DFT results

AlIn2N2P [Imm2] / HISS / mean atomic volume 16.2 Å³ per atom